According to DFT-r2SCAN, LaPd (Cmcm) has a volume of 25.7 Å³ per atom.
According to PBE against the same mixture, Cu4Y3Si4 (Immm, no. 71) (compare: mixture) has an energy in PBE above the mixture of its competing phases of 0.0 meV per atom.
According to DFT-r2SCAN, a (100)-oriented surface of TiRu2Si (Fm-3m, no. 225) has a work function of 3.48 eV.
According to DFT-r2SCAN, SrIF (Pnma, no. 62) has an energy of formation of -3.10 eV per atom.